First-principles data

Q: What does rVV10 give for the chromium molybdenum oxide CrMo3O12 (Pm)?
A: The mean distance from the Cr site to its 5 nearest neighbours is 1.849 Å.